First-principles data

crystal  space group  functional  result
tetragonal CrMnRuSi  I4̄m2  r²SCAN  mean Bader basin volume (Cr) 10.3 Å³; mean Bader basin volume (Mn) 10.7 Å³; mean Bader basin volume (Ru) 16.7 Å³; mean Bader basin volume (Si) 14.2 Å³
trigonal Li₂UBr₆  P3̄1c  r2SCAN+rVV10  mean Bader basin volume (Li) 3.9 Å³; mean Bader basin volume (U) 19.9 Å³; mean Bader basin volume (Br) 37.9 Å³